Relaxed structures from a DFT study of interstitial H in amorphous SnO2

They can include metastable forms and reference structures, such as a clean host or a free molecule. Learned potentials proposed many of the starting structures, and made any amorphous part.

A periodic cell (HO104Sn52, charge +1), relaxed in r2SCAN:
157
Lattice="12.6216 0 0 0 12.6216 0 0 0 12.6216" pbc="T T T"
O 3.177 2.192 0.227
O 11.264 3.679 0.198
O 8.754 11.604 0.493
Sn 11.728 5.673 0.617
O 12.559 7.538 0.654
O 9.512 8.383 0.743
O 7.278 7.183 0.925
O 1.021 4.785 1.046
Sn 5.336 6.502 1.097
Sn 12.074 2.145 1.185
O 5.402 2.549 1.151
O 11.229 10.543 1.204
O 3.021 11.637 1.168
O 7.744 1.187 1.41
O 10.853 0.712 1.481
Sn 4.834 10.499 1.468
Sn 0.205 9.409 1.642
O 4.573 8.358 1.693
O 6.82 10.152 1.657
Sn 3.936 1.35 1.892
Sn 7.138 3.128 1.947
O 9.021 3.805 1.879
O 5.493 12.405 1.882
O 1.187 2.015 2.064
O 6.168 5.036 2.203
Sn 8.047 8.579 2.2
Sn 7.578 11.954 2.331
O 2.066 9.379 2.416
O 0.488 11.393 2.449
O 11.18 5.839 2.547
O 3.838 6.081 2.55
O 9.214 10.027 2.911
Sn 11.151 11.985 2.858
O 3.464 3.24 2.979
O 11.752 3.274 3.115
Sn 1.461 3.669 3.066
O 11.878 8.372 3.075
Sn 3.221 7.921 3.152
Sn 2.311 11.387 3.254
O 3.081 0.571 3.483
Sn 10.002 4.512 3.521
O 4.222 10.374 3.466
O 9.193 12.502 3.531
O 1.358 5.51 3.608
O 6.61 8.19 3.595
Sn 4.843 4.554 3.676
O 9.124 7.459 3.676
O 6.405 3.11 3.904
Sn 12.494 6.677 4.08
Sn 10.357 9.042 4.258
O 6.932 11.237 4.341
O 11.886 0.589 4.447
O 1.593 7.827 4.449
O 11.474 10.709 4.483
O 8.331 4.994 4.604
O 9.683 2.893 4.748
Sn 5.665 9.632 4.791
Sn 7.612 6.873 4.922
O 4.127 8.162 4.912
Sn 11.656 2.462 5.034
O 5.896 5.824 5.019
O 1.019 3.135 5.09
O 11.272 5.282 5.16
O 1.629 11.587 5.214
O 3.659 4.787 5.345
Sn 8.514 12.119 5.409
O 11.549 7.847 5.541
Sn 7.704 3.195 5.647
O 9.171 9.945 5.649
O 7.568 1.249 5.704
O 4.581 0.037 5.828
Sn 12.199 11.808 6.02
O 6.842 8.377 6.109
Sn 2.53 7.679 6.215
Sn 2.701 0.299 6.387
Sn 2.17 4.075 6.546
O 8.94 7.068 6.511
O 10.233 12.427 6.535
O 1.466 6.021 6.631
O 5.167 10.091 6.743
O 0.674 0.77 6.77
Sn 5.029 5.456 6.79
Sn 10.825 6.474 6.834
O 5.972 3.605 6.85
O 3.129 2.22 7.014
O 11.23 2.636 6.993
O 2.104 9.282 7.115
Sn 8.916 8.994 7.333
O 7.662 11.745 7.255
Sn 5.657 12.013 7.311
O 4.128 7.219 7.393
O 8.488 4.338 7.466
O 12.468 10.805 7.826
Sn 5.728 8.385 7.865
O 3.681 4.559 8.018
O 6.435 6.345 7.952
O 0.991 3.639 8.092
O 10.586 8.123 8.132
O 2.909 11.901 8.084
Sn 12.617 1.902 8.262
O 11.122 5.234 8.328
H 1.492 6.34 8.327
O 8.793 1.782 8.431
Sn 4.697 2.857 8.354
O 5.497 1.059 8.533
Sn 9.939 3.372 8.516
O 9.719 10.518 8.509
Sn 9.317 12.531 8.457
O 7.44 9.225 8.563
Sn 1.741 10.386 8.666
O 11.255 0.519 9.053
Sn 7.47 5.121 9.183
O 5.531 11.281 9.2
O 1.343 6.302 9.297
Sn 11.301 9.66 9.311
O 0.474 8.843 9.505
Sn 0.151 4.772 9.602
O 1.135 1.182 9.694
O 11.606 3.1 9.718
O 5.92 3.995 9.793
O 5.455 8.744 9.816
O 8.99 4.159 10.152
O 7.9 6.735 10.216
O 2.853 9.614 10.215
O 8.241 12.076 10.155
O 4.027 2.37 10.305
Sn 7.002 10.339 10.251
Sn 5.142 0.24 10.412
O 1.015 11.345 10.465
Sn 12.209 0.072 10.736
O 1.619 3.829 10.907
O 10.899 11.208 10.903
Sn 4.039 8.263 11.105
O 11.01 8.641 11.112
O 3.315 12.618 11.149
Sn 2.218 1.848 11.201
O 6.369 1.567 11.285
O 12.451 5.912 11.302
Sn 0.419 7.934 11.308
O 8.311 9.302 11.321
O 9.43 1.806 11.735
O 2.376 7.119 11.72
O 6.261 11.642 11.697
Sn 5.405 3.288 11.771
O 5.306 6.997 11.822
Sn 8.555 7.287 11.939
Sn 2.481 10.919 11.861
Sn 7.975 0.486 12.004
O 0.378 1.184 12.178
Sn 9.258 3.735 12.169
Sn 2.308 5.146 12.22
O 4.235 9.92 12.251
O 9.784 5.73 12.432
O 1.075 9.603 12.436
Sn 9.952 10.12 12.359
O 7.245 3.912 12.532
O 4.224 4.785 12.523

A periodic cell (HO104Sn52, charge +1), relaxed in HSE06:
157
Lattice="12.6216 0 0 0 12.6216 0 0 0 12.6216" pbc="T T T"
O 3.185 2.12 0.221
O 11.242 3.689 0.209
O 8.745 11.608 0.483
Sn 11.735 5.677 0.604
O 12.534 7.55 0.652
O 9.485 8.408 0.738
O 7.259 7.222 0.931
O 1.019 4.826 0.997
O 5.4 2.562 1.15
Sn 5.33 6.536 1.127
Sn 12.063 2.157 1.17
O 11.229 10.545 1.209
O 3.011 11.582 1.166
O 7.72 1.18 1.415
O 10.876 0.72 1.516
Sn 4.825 10.498 1.479
O 4.556 8.375 1.72
Sn 0.203 9.418 1.65
O 6.814 10.168 1.678
Sn 3.959 1.355 1.885
Sn 7.134 3.135 1.933
O 9.002 3.817 1.89
O 5.48 12.404 1.867
O 1.17 2.067 2.032
O 6.144 5.041 2.181
Sn 8.045 8.598 2.212
Sn 7.569 11.963 2.332
O 11.172 5.835 2.532
O 2.043 9.374 2.466
O 0.484 11.384 2.474
O 3.849 6.103 2.572
O 9.226 10.021 2.916
Sn 11.158 11.989 2.875
O 3.465 3.25 2.972
O 11.74 3.275 3.127
Sn 1.467 3.666 3.08
O 11.882 8.38 3.082
Sn 3.207 7.926 3.169
Sn 2.313 11.39 3.255
O 3.073 0.572 3.435
Sn 10.004 4.514 3.514
O 4.226 10.397 3.473
O 9.188 12.479 3.528
O 1.322 5.506 3.562
O 6.614 8.206 3.604
Sn 4.846 4.555 3.668
O 9.111 7.479 3.683
O 6.417 3.137 3.886
Sn 12.481 6.678 4.065
Sn 10.357 9.049 4.261
O 6.934 11.241 4.344
O 11.871 0.594 4.473
O 1.598 7.78 4.466
O 11.466 10.72 4.498
O 8.341 5.007 4.61
O 9.694 2.925 4.763
Sn 5.664 9.637 4.792
Sn 7.611 6.881 4.922
O 4.111 8.194 4.91
Sn 11.657 2.47 5.03
O 5.903 5.823 5.013
O 1.021 3.143 5.088
O 11.267 5.312 5.146
O 1.636 11.611 5.213
O 3.69 4.74 5.346
Sn 8.512 12.132 5.407
O 11.54 7.849 5.532
Sn 7.71 3.21 5.631
O 7.601 1.273 5.675
O 9.169 9.943 5.653
O 4.566 0.025 5.87
Sn 12.198 11.812 6.031
O 6.831 8.363 6.106
Sn 2.544 7.663 6.221
Sn 2.695 0.279 6.429
O 8.938 7.084 6.508
O 10.228 12.407 6.54
Sn 2.197 4.049 6.551
O 1.533 5.989 6.629
O 5.196 10.084 6.746
O 0.676 0.753 6.795
O 5.989 3.593 6.848
Sn 5.05 5.436 6.781
Sn 10.812 6.486 6.817
O 3.134 2.201 7.029
O 11.245 2.632 6.987
O 2.096 9.231 7.154
O 7.663 11.776 7.25
Sn 8.926 9.004 7.332
Sn 5.665 11.998 7.322
O 4.162 7.204 7.357
O 8.485 4.332 7.475
O 12.468 10.791 7.827
Sn 5.742 8.367 7.861
O 3.712 4.537 8.006
O 6.439 6.324 7.96
O 0.996 3.63 8.082
O 10.583 8.133 8.125
O 2.887 11.862 8.096
Sn 12.619 1.905 8.266
O 11.13 5.241 8.291
H 1.519 6.28 8.295
O 8.832 1.78 8.433
Sn 4.714 2.847 8.36
O 5.472 1.04 8.547
Sn 9.947 3.381 8.499
O 9.722 10.522 8.516
Sn 9.334 12.535 8.457
O 7.446 9.221 8.555
Sn 1.727 10.359 8.678
O 11.269 0.521 9.062
Sn 7.474 5.111 9.189
O 5.553 11.275 9.202
O 1.346 6.28 9.259
Sn 11.292 9.655 9.319
O 0.461 8.848 9.533
Sn 0.149 4.779 9.582
O 1.134 1.188 9.699
O 11.607 3.121 9.69
O 5.941 3.969 9.789
O 5.453 8.726 9.803
O 9.004 4.163 10.141
O 2.85 9.611 10.225
Sn 7.032 10.35 10.236
O 8.256 12.085 10.15
O 4.023 2.382 10.307
O 7.865 6.696 10.271
Sn 5.143 0.221 10.419
O 1.029 11.342 10.48
Sn 12.23 0.061 10.728
O 1.605 3.825 10.901
O 10.915 11.21 10.909
Sn 4.042 8.272 11.1
O 11.009 8.661 11.118
O 3.32 12.604 11.135
Sn 2.223 1.851 11.195
O 6.345 1.552 11.302
O 12.435 5.934 11.275
Sn 0.407 7.949 11.328
O 8.324 9.306 11.305
O 2.364 7.125 11.68
O 6.282 11.637 11.673
O 9.397 1.827 11.762
Sn 5.398 3.284 11.764
O 5.245 6.984 11.858
Sn 2.495 10.907 11.863
Sn 7.967 0.49 12.005
Sn 8.544 7.298 11.956
O 0.354 1.203 12.159
Sn 9.247 3.754 12.159
Sn 2.301 5.162 12.176
O 4.249 9.912 12.253
O 9.777 5.741 12.434
Sn 9.954 10.133 12.361
O 7.242 3.897 12.525
O 4.193 4.752 12.485
O 1.089 9.597 12.455

A periodic cell (HO104Sn52, charge +1), relaxed in r2SCAN:
157
Lattice="12.6216 0 0 0 12.6216 0 0 0 12.6216" pbc="T T T"
O 3.42 1.959 0.147
O 11.26 3.692 0.17
O 8.737 11.616 0.492
Sn 11.764 5.698 0.568
O 12.456 7.625 0.641
O 9.483 8.408 0.745
O 1.078 4.98 0.904
O 7.226 7.217 0.912
Sn 12.083 2.144 1.11
Sn 5.284 6.5 1.098
O 3.005 11.607 1.185
O 5.405 2.615 1.277
O 11.16 10.574 1.252
O 7.726 1.189 1.425
O 10.816 0.788 1.54
Sn 4.802 10.485 1.487
Sn 0.157 9.446 1.648
O 4.535 8.361 1.722
O 6.789 10.158 1.651
O 1.253 2.157 1.879
O 9.045 3.807 1.882
O 5.471 12.404 1.939
Sn 3.974 1.351 1.964
Sn 7.167 3.159 1.966
O 6.182 5.069 2.212
Sn 8.016 8.585 2.196
Sn 7.57 11.946 2.325
O 2.02 9.362 2.421
O 11.209 5.855 2.518
O 0.456 11.418 2.462
O 3.852 6.075 2.585
Sn 1.484 3.773 2.95
O 9.146 10.041 2.95
Sn 11.125 12.025 2.873
O 3.466 3.242 3.018
O 11.771 3.284 3.091
O 11.861 8.403 3.09
Sn 3.162 7.891 3.172
Sn 2.287 11.362 3.239
O 3.03 0.569 3.524
Sn 10.042 4.532 3.493
O 1.378 5.593 3.538
O 4.188 10.373 3.493
O 6.598 8.187 3.61
O 9.152 12.499 3.571
Sn 4.86 4.57 3.681
O 9.121 7.474 3.664
O 6.446 3.149 3.947
Sn 12.49 6.706 4.076
Sn 10.338 9.049 4.255
O 6.883 11.206 4.352
O 11.885 0.616 4.455
O 1.563 7.851 4.502
O 11.415 10.742 4.5
O 8.381 5.045 4.577
O 9.682 2.917 4.768
Sn 5.611 9.586 4.809
Sn 7.627 6.903 4.931
O 4.098 8.117 4.922
Sn 11.7 2.507 5.012
O 1.049 3.183 5.017
O 5.955 5.792 5.049
O 11.29 5.296 5.141
O 1.623 11.581 5.196
H 6.567 1.144 5.347
O 3.67 4.839 5.34
Sn 8.496 11.938 5.417
O 7.519 1.283 5.515
O 11.533 7.871 5.542
Sn 7.773 3.34 5.669
O 9.133 9.898 5.682
O 4.692 0.109 5.813
Sn 12.192 11.836 6.018
O 6.819 8.361 6.133
Sn 2.739 0.35 6.241
Sn 2.493 7.61 6.276
Sn 2.174 4.089 6.52
O 8.964 7.073 6.522
O 10.175 12.418 6.511
O 1.383 5.982 6.62
O 0.704 0.772 6.758
Sn 5.049 5.439 6.798
Sn 10.87 6.486 6.842
O 5.11 10.035 6.767
O 3.16 2.229 6.93
O 6.025 3.583 6.859
O 11.286 2.671 6.967
O 2.134 9.28 7.088
O 7.561 11.834 7.239
O 8.545 4.39 7.45
O 4.131 7.186 7.409
Sn 8.924 8.962 7.396
Sn 5.478 11.922 7.41
O 12.494 10.803 7.8
Sn 5.723 8.348 7.898
O 3.034 11.883 7.926
O 3.707 4.525 7.989
O 6.452 6.327 7.967
O 1.071 3.612 8.112
O 10.602 8.122 8.16
O 8.804 1.826 8.27
Sn 0.022 1.909 8.256
O 11.246 5.259 8.322
Sn 4.701 2.837 8.374
Sn 9.271 12.551 8.44
Sn 9.988 3.394 8.503
O 9.734 10.531 8.497
O 5.484 1.029 8.568
O 7.406 9.289 8.553
Sn 1.794 10.403 8.618
O 11.225 0.537 9.005
Sn 7.451 5.097 9.22
Sn 11.348 9.678 9.297
O 5.451 11.248 9.297
O 0.491 8.73 9.459
Sn 0.276 4.776 9.612
O 1.126 1.13 9.685
O 11.634 3.118 9.681
O 5.91 3.957 9.805
O 5.466 8.706 9.849
O 1.916 5.86 9.931
O 9.001 4.15 10.133
O 8.188 12.116 10.134
O 7.901 6.729 10.22
O 2.864 9.638 10.188
O 3.973 2.353 10.287
Sn 6.975 10.35 10.286
O 0.968 11.269 10.357
Sn 5.109 0.262 10.467
Sn 12.208 0.045 10.668
O 10.845 11.261 10.89
O 3.24 12.553 11.048
O 1.374 3.601 11.129
Sn 4.011 8.267 11.121
O 11.009 8.728 11.108
Sn 2.191 1.792 11.249
O 12.295 6.024 11.202
O 6.323 1.587 11.342
Sn 0.411 7.996 11.339
O 8.296 9.31 11.32
O 9.409 1.821 11.726
O 6.261 11.674 11.735
O 5.248 6.947 11.817
Sn 2.456 10.901 11.845
Sn 5.309 3.26 11.853
Sn 2.26 5.277 11.874
Sn 7.956 0.508 12.018
Sn 8.53 7.29 11.953
O 2.364 7.378 11.979
O 0.386 1.021 12.205
Sn 9.245 3.754 12.168
O 4.235 9.938 12.244
Sn 9.945 10.14 12.349
O 0.95 9.744 12.43
O 7.225 3.896 12.542
O 4.099 4.746 12.487
O 9.75 5.737 12.465

A periodic cell (HO104Sn52, charge +1), relaxed in HSE06:
157
Lattice="12.6216 0 0 0 12.6216 0 0 0 12.6216" pbc="T T T"
O 3.406 1.934 0.142
O 11.232 3.703 0.186
Sn 11.767 5.715 0.536
O 8.733 11.623 0.481
O 12.428 7.652 0.625
O 9.461 8.433 0.738
O 1.054 5.061 0.787
O 7.225 7.244 0.937
Sn 12.078 2.165 1.091
Sn 5.291 6.541 1.134
O 11.172 10.579 1.25
O 3.006 11.56 1.179
O 5.4 2.621 1.259
O 7.707 1.189 1.422
Sn 4.803 10.49 1.494
O 10.854 0.8 1.576
Sn 0.166 9.452 1.648
O 4.527 8.384 1.744
O 6.795 10.174 1.676
Sn 3.996 1.345 1.932
O 1.231 2.213 1.86
Sn 7.156 3.164 1.949
O 9.023 3.812 1.897
O 5.475 12.404 1.917
O 6.152 5.065 2.191
Sn 8.025 8.607 2.213
Sn 7.57 11.961 2.315
O 11.195 5.84 2.495
O 2.003 9.366 2.481
O 0.46 11.408 2.485
O 3.869 6.103 2.61
Sn 11.142 12.021 2.881
O 3.48 3.232 3.035
O 9.176 10.035 2.956
O 11.756 3.27 3.146
Sn 1.493 3.675 3.093
O 11.878 8.399 3.088
Sn 3.163 7.904 3.184
Sn 2.298 11.375 3.242
O 3.025 0.579 3.448
Sn 10.041 4.525 3.49
O 1.322 5.53 3.459
O 4.204 10.404 3.495
O 6.606 8.206 3.618
O 9.154 12.481 3.562
Sn 4.858 4.571 3.678
O 9.112 7.495 3.674
O 6.455 3.17 3.929
Sn 12.48 6.676 4.037
Sn 10.358 9.045 4.253
O 6.892 11.213 4.36
O 11.872 0.61 4.483
O 1.579 7.753 4.495
O 11.419 10.745 4.511
O 8.386 5.059 4.582
O 9.667 2.939 4.791
Sn 5.613 9.597 4.808
Sn 7.626 6.91 4.929
O 4.08 8.165 4.922
Sn 11.663 2.489 5.034
O 5.954 5.797 5.041
O 1.041 3.153 5.079
O 11.28 5.312 5.126
O 1.636 11.62 5.2
H 6.589 1.161 5.314
O 3.688 4.791 5.351
Sn 8.515 11.933 5.406
O 7.531 1.298 5.508
O 11.54 7.855 5.52
Sn 7.764 3.355 5.653
O 9.145 9.897 5.678
O 4.647 0.096 5.862
Sn 12.198 11.831 6.03
O 6.814 8.353 6.128
Sn 2.719 0.319 6.349
Sn 2.498 7.596 6.276
O 8.964 7.086 6.516
O 10.181 12.401 6.515
Sn 2.2 4.075 6.568
O 1.439 5.956 6.627
O 0.691 0.755 6.797
O 6.029 3.578 6.845
Sn 5.064 5.428 6.79
Sn 10.86 6.495 6.817
O 5.146 10.043 6.766
O 3.153 2.211 6.986
O 11.28 2.659 6.977
O 2.101 9.234 7.114
O 7.587 11.847 7.224
O 4.159 7.181 7.369
Sn 8.932 8.971 7.386
Sn 5.538 11.924 7.399
O 8.525 4.373 7.455
O 12.485 10.792 7.806
Sn 5.732 8.342 7.89
O 3.739 4.515 7.992
O 6.45 6.314 7.973
O 2.985 11.839 7.984
O 1.045 3.614 8.114
O 10.604 8.135 8.138
O 8.832 1.814 8.287
Sn 0.012 1.913 8.275
O 11.235 5.264 8.282
Sn 4.721 2.83 8.382
Sn 9.299 12.553 8.443
Sn 9.976 3.4 8.493
O 7.418 9.274 8.546
O 9.733 10.532 8.5
O 5.476 1.017 8.567
Sn 1.769 10.363 8.64
O 11.237 0.538 9.027
Sn 7.451 5.098 9.224
Sn 11.333 9.674 9.3
O 5.49 11.252 9.275
O 0.48 8.757 9.48
Sn 0.241 4.788 9.605
O 1.121 1.13 9.692
O 11.615 3.138 9.664
O 5.932 3.936 9.793
O 5.463 8.699 9.831
O 1.872 5.853 9.904
O 9 4.157 10.124
O 8.21 12.118 10.125
O 2.873 9.642 10.195
O 3.983 2.346 10.282
O 7.866 6.7 10.271
Sn 7.006 10.36 10.266
O 0.985 11.271 10.384
Sn 5.109 0.247 10.457
Sn 12.229 0.033 10.674
O 10.856 11.268 10.896
O 1.38 3.595 11.089
O 12.229 6.067 11.149
Sn 4.025 8.282 11.122
O 11.011 8.754 11.107
O 3.255 12.551 11.057
Sn 2.196 1.8 11.236
O 6.304 1.571 11.347
Sn 0.41 8.001 11.343
O 8.301 9.314 11.31
O 9.377 1.841 11.746
O 6.281 11.673 11.7
Sn 5.308 3.257 11.834
Sn 2.26 5.277 11.823
Sn 2.478 10.893 11.845
O 5.223 6.961 11.864
O 2.366 7.381 11.907
Sn 7.949 0.511 12.009
Sn 8.515 7.3 11.972
O 0.367 1.053 12.19
Sn 9.232 3.769 12.16
O 4.258 9.937 12.248
Sn 9.951 10.15 12.348
O 4.087 4.726 12.406
O 0.988 9.729 12.448
O 7.222 3.883 12.536
O 9.733 5.746 12.465

A periodic cell (HO104Sn52, charge -1), relaxed in r2SCAN:
157
Lattice="12.6216 0 0 0 12.6216 0 0 0 12.6216" pbc="T T T"
O 3.661 1.719 0.082
O 11.201 3.842 0.195
Sn 11.686 5.819 0.547
Sn 12.372 2.248 0.573
O 12.394 7.722 0.574
O 8.665 11.64 0.563
O 9.479 8.457 0.714
O 7.19 7.254 0.901
O 0.969 5.121 0.969
Sn 5.242 6.521 1.089
O 11.153 10.643 1.295
O 3.118 11.657 1.288
O 11.12 0.993 1.42
O 7.753 1.252 1.435
O 5.393 2.687 1.367
Sn 4.849 10.495 1.497
Sn 0.167 9.526 1.646
O 6.794 10.16 1.667
O 4.546 8.377 1.753
O 1.238 2.169 1.857
O 9.026 3.912 1.879
Sn 4.031 1.342 2.007
Sn 7.181 3.189 1.991
O 5.54 12.42 1.969
O 6.154 5.123 2.222
Sn 8.01 8.594 2.194
O 2.032 9.383 2.437
O 0.547 11.472 2.425
Sn 7.6 11.973 2.356
O 11.17 5.916 2.519
O 3.797 6.097 2.572
Sn 11.249 12.225 2.766
O 9.09 10.072 2.927
O 3.406 3.256 3.027
Sn 1.368 3.691 3.081
O 11.881 8.439 3.054
Sn 3.179 7.923 3.197
O 11.83 3.41 3.266
Sn 2.344 11.397 3.282
O 3.047 0.614 3.549
Sn 10.062 4.536 3.514
O 4.232 10.401 3.506
O 9.251 12.573 3.493
O 1.349 5.55 3.616
O 6.597 8.202 3.61
Sn 4.814 4.572 3.659
O 9.124 7.514 3.66
O 6.434 3.166 3.94
Sn 12.472 6.729 4.041
Sn 10.346 9.139 4.199
O 11.435 10.827 4.35
O 11.952 0.677 4.433
O 6.961 11.275 4.367
O 1.563 7.854 4.529
O 8.384 5.032 4.602
O 9.688 2.91 4.749
Sn 5.667 9.639 4.799
Sn 7.626 6.894 4.913
O 4.106 8.164 4.937
O 5.923 5.827 5.002
Sn 11.683 2.526 5.085
O 1.078 3.134 5.122
O 11.281 5.346 5.169
O 1.652 11.584 5.211
O 3.653 4.846 5.348
Sn 8.584 12.15 5.387
O 11.521 7.922 5.487
Sn 7.738 3.215 5.649
O 7.585 1.252 5.718
O 9.218 9.99 5.667
O 4.598 0.082 5.83
Sn 12.209 11.827 5.928
O 6.84 8.394 6.117
Sn 2.51 7.605 6.286
Sn 2.704 0.344 6.364
O 8.926 7.115 6.504
O 10.272 12.451 6.522
Sn 2.192 4.093 6.579
O 1.408 6.002 6.741
O 5.224 10.149 6.727
O 0.662 0.766 6.775
O 6.006 3.591 6.85
Sn 5.081 5.438 6.769
Sn 10.819 6.547 6.781
O 3.148 2.233 7.03
O 11.22 2.65 7.025
O 2.544 9.247 7.239
O 7.739 11.729 7.245
Sn 8.902 9.052 7.35
Sn 5.75 12.075 7.26
O 4.166 7.159 7.376
O 12.543 10.484 7.405
O 8.508 4.353 7.471
O 6.467 6.351 7.939
Sn 5.683 8.407 7.854
O 3.725 4.56 7.986
O 0.953 3.617 8.063
O 10.556 8.129 8.108
O 2.838 11.953 8.056
Sn 12.605 1.872 8.306
O 11.16 5.319 8.278
O 8.79 1.786 8.449
Sn 4.716 2.874 8.391
O 5.55 1.082 8.534
Sn 9.925 3.378 8.54
Sn 9.349 12.537 8.493
O 7.422 9.185 8.597
Sn 1.756 10.382 8.57
O 9.793 10.532 8.576
O 11.26 0.489 9.017
Sn 11.509 9.643 9.099
O 5.568 11.28 9.12
Sn 7.427 5.12 9.208
O 0.52 8.418 9.303
Sn 0.112 4.875 9.488
O 1.074 1.094 9.749
O 11.608 3.177 9.698
O 5.922 3.946 9.814
O 5.315 8.778 9.792
O 0.295 10.968 9.921
O 1.974 5.089 10.049
O 8.098 12.151 10.109
O 9.005 4.25 10.151
Sn 6.975 10.342 10.241
O 3.966 2.392 10.275
O 7.756 6.746 10.264
O 2.649 9.772 10.315
Sn 5.236 0.202 10.386
O 3.363 12.422 10.827
Sn 12.168 12.615 10.789
O 11.104 8.992 11.03
O 12.297 6.086 11.125
Sn 3.893 8.337 11.109
Sn 2.343 1.561 11.222
O 10.495 11.72 11.22
Sn 0.404 8.092 11.291
O 8.293 9.345 11.315
O 6.344 1.545 11.368
H 11.732 1.578 11.601
O 9.354 1.941 11.701
O 2.276 7.253 11.727
O 6.213 11.572 11.702
O 1.225 3.104 11.83
O 5.137 7.015 11.829
Sn 5.284 3.191 11.903
Sn 8.456 7.36 11.94
Sn 8.041 0.528 12.018
Sn 2.15 5.067 12
Sn 2.442 11.07 12.02
O 1.117 0.056 12.149
Sn 9.204 3.839 12.2
O 4.137 9.934 12.31
O 9.704 5.843 12.435
O 0.967 9.795 12.424
Sn 9.943 10.216 12.36
O 4.053 4.69 12.507
O 7.176 3.928 12.559

A periodic cell (HO104Sn52, charge -1), relaxed in r2SCAN:
157
Lattice="12.6216 0 0 0 12.6216 0 0 0 12.6216" pbc="T T T"
O 3.571 1.864 0.101
O 11.175 3.858 0.181
Sn 11.732 5.806 0.549
O 12.412 7.717 0.601
O 8.645 11.62 0.596
O 9.466 8.458 0.723
O 1.048 5.074 0.919
O 7.197 7.244 0.922
Sn 11.987 2.226 0.963
Sn 5.247 6.515 1.078
O 5.41 2.653 1.328
O 11.148 10.583 1.327
O 3.118 11.69 1.308
O 10.835 0.824 1.543
O 7.751 1.244 1.467
Sn 4.844 10.489 1.527
O 1.208 2.234 1.621
Sn 0.178 9.494 1.664
O 6.796 10.159 1.726
O 4.559 8.379 1.762
O 9.024 3.911 1.878
Sn 4.023 1.331 1.978
Sn 7.178 3.185 1.984
O 5.529 12.42 1.981
O 6.153 5.104 2.212
Sn 8.024 8.583 2.218
O 2.048 9.388 2.439
Sn 7.575 11.984 2.385
O 11.213 5.888 2.52
O 0.515 11.45 2.462
O 3.813 6.099 2.574
O 3.401 3.268 2.941
Sn 1.407 3.768 2.867
Sn 11.174 12.065 2.856
O 9.136 10.023 2.983
O 11.829 3.306 3.052
O 11.892 8.414 3.095
Sn 3.19 7.923 3.204
Sn 2.332 11.405 3.287
O 3.009 0.642 3.528
Sn 10.051 4.559 3.503
O 4.225 10.401 3.527
Sn 4.817 4.562 3.648
O 1.369 5.567 3.568
O 6.619 8.19 3.636
O 9.212 12.514 3.556
O 9.134 7.451 3.677
O 6.424 3.152 3.933
Sn 12.504 6.713 4.077
Sn 10.348 9.062 4.265
O 11.934 0.635 4.434
O 11.442 10.753 4.434
O 6.944 11.25 4.402
O 1.58 7.861 4.537
O 8.377 5.003 4.617
O 9.747 2.914 4.699
Sn 5.667 9.619 4.819
Sn 7.632 6.874 4.948
O 4.117 8.154 4.947
Sn 11.723 2.52 5.015
O 1.055 3.173 5.01
O 5.924 5.814 5.003
O 11.299 5.299 5.144
O 1.656 11.57 5.217
O 3.667 4.798 5.328
Sn 8.56 12.114 5.435
O 11.548 7.865 5.541
Sn 7.748 3.212 5.65
O 7.62 1.261 5.706
O 9.209 9.945 5.712
O 4.607 0.037 5.823
Sn 12.211 11.82 5.964
O 6.848 8.366 6.142
Sn 2.509 7.599 6.303
Sn 2.717 0.321 6.356
Sn 2.172 4.061 6.531
O 8.969 7.084 6.523
O 10.268 12.424 6.549
O 1.396 5.97 6.641
O 0.68 0.755 6.774
Sn 5.072 5.419 6.763
Sn 10.862 6.487 6.84
O 5.224 10.116 6.753
O 6.028 3.589 6.858
O 3.164 2.217 6.966
O 11.278 2.647 6.983
O 2.536 9.23 7.272
O 7.718 11.745 7.282
Sn 5.718 12.041 7.29
O 4.168 7.138 7.377
Sn 8.928 9.007 7.401
O 12.549 10.481 7.431
O 8.542 4.363 7.452
O 6.47 6.334 7.931
Sn 5.691 8.379 7.873
O 3.711 4.532 7.963
O 1.054 3.557 8.12
O 2.853 11.944 8.061
O 10.584 8.102 8.155
Sn 12.613 1.847 8.304
O 11.262 5.254 8.313
O 8.839 1.809 8.435
Sn 4.715 2.861 8.377
O 5.556 1.077 8.524
Sn 9.985 3.403 8.506
Sn 9.358 12.547 8.508
O 7.422 9.192 8.61
Sn 1.752 10.383 8.598
O 9.794 10.525 8.607
O 11.264 0.478 9.051
Sn 11.515 9.654 9.133
Sn 7.443 5.109 9.191
O 5.55 11.291 9.161
O 0.541 8.462 9.338
Sn 0.26 4.741 9.622
O 11.62 3.121 9.7
O 1.063 1.071 9.77
O 5.927 3.952 9.8
O 5.316 8.791 9.794
O 1.991 5.632 9.933
O 0.285 10.993 9.946
O 9.02 4.239 10.125
O 8.124 12.164 10.123
Sn 6.983 10.368 10.249
O 3.995 2.369 10.269
O 7.771 6.732 10.26
O 2.67 9.816 10.336
Sn 5.218 0.242 10.402
Sn 12.174 0.024 10.84
O 3.359 12.495 10.891
Sn 3.91 8.39 11.132
O 11.109 9.002 11.062
Sn 2.277 1.658 11.247
O 12.325 6.068 11.183
O 1.352 3.446 11.284
Sn 0.421 8.093 11.312
O 8.292 9.352 11.32
O 10.499 11.77 11.3
O 6.359 1.565 11.378
O 6.238 11.613 11.711
H 11.92 1.629 11.832
O 9.366 1.951 11.793
O 5.173 7.078 11.832
Sn 5.29 3.218 11.879
Sn 2.236 5.212 11.888
O 2.315 7.363 11.895
Sn 8.446 7.364 11.945
Sn 8.042 0.522 12.044
Sn 2.435 11.109 12.031
O 1.127 0.072 12.168
Sn 9.179 3.881 12.162
O 4.155 9.988 12.326
O 9.712 5.861 12.432
O 0.963 9.817 12.44
Sn 9.941 10.218 12.379
O 4.111 4.762 12.482
O 7.171 3.959 12.551
